First-principles data

bare Rh(111), ordered monolayer of the sulfonic acid C18H38O3S (R-SO3H → RSO3* + ½ H2, R = octadecyl), 4.6 molecules per nm², 2 per cell by rev-vdW-DF2 (remark: this kind of calculation missed its lab check) → monolayer thickness (from the uncoated surface's top atom to the molecules', not counting H) 20.8 Å